Computed values

When Se substituting for Fe in rhombohedral BiFeO3 in R3c (1 in 8) is calculated with RS-DDH, the computed widest band gap in the vicinity of the Fermi level is 1.449 eV, the computed highest occupied to lowest unoccupied eigenvalue gap is 0.380 eV, the total magnetic moment per cell is 4 μB and the highest spin magnetic moment among all atomic sites is 3.940 μB.